Computed values

Al₂BiSbO₈ (space group Immm) was studied in vdW-DF-C09 (remark: without LO-TO splitting), where its highest zone-center phonon equals 719 cm⁻¹.